* Sn2P in I41/amd, +1.5% biaxial strain in the (001) plane: PET-MAD-S 1.6 (machine-learned potential) E(ε) − E(0) 3.096 meV per atom, half-trace of the in-plane stress tensor (compression negative) 1.389 GPa
* luzonite-type In0.25Ga0.75As, ε_biax = -1.2% in the (001) plane: HSE06+D3(BJ)-ATM (remark: doubtful: it includes the strain energy of another functional's geometry) E(ε) − E(0) -0.911 meV per atom